First-principles data

beta-Y2Si2O7 (C2/m, #12), temperature: 600 by Boltzmann equation in PET-MAD, on a structure that the potential relaxed and DFT didn't → mean lattice thermal conductivity at 600 K by the Boltzmann equation in a learned potential 4.47 W/(m K), lattice thermal conductivity in its best direction at 600 K by the Boltzmann equation in a learned potential 5.58 W/(m K), lattice thermal conductivity in its worst direction at 600 K by the Boltzmann equation in a learned potential 3.47 W/(m K), ratio of the best direction's lattice thermal conductivity to the worst's at 600 K by the Boltzmann equation in a learned potential 1.61, mean lattice thermal conductivity with one isotope of each element at 600 K by the Boltzmann equation in a learned potential 4.48 W/(m K), mean width of the phonons, as a share of their frequency, at 600 K by the Boltzmann equation in a learned potential 3.7 %